clean (110) surface of molybdenum, O atom (in CH3O; bonded to C, and to 3 Mo of the surface) of reacted Si(nPr)(OMe)3 (split into C5H13O2Si (on Mo) and CH3O (on Mo)), adsorbate coverage of 0.65 per nm² / r2SCAN ΔSCF on r2SCAN+rVV10 geometries (remark: not checked against measurements; other products may be lower) / core-level O 1s binding-energy shift (relative to O bonded to C and Si in gaseous Si(nPr)(OMe)3, after adding the adsorbate-free surface's work function) -1.06 eV / initial-state part of the O 1s shift (relative to O bonded to C and Si in gaseous Si(nPr)(OMe)3, after adding the adsorbate-free surface's work function) 2.48 eV / final-state (screening) part of the O 1s shift (relative to O bonded to C and Si in gaseous Si(nPr)(OMe)3, after adding the adsorbate-free surface's work function) -3.54 eV